First-principles data

| Compound | System | Functional | Shortest bond from adsorbate C to surface Re [Å] |
|---|---|---|---|
| CO/Re(0001), clean surface | 0.95 intact molecules per nm² | vdW-DF2 | 2.20 |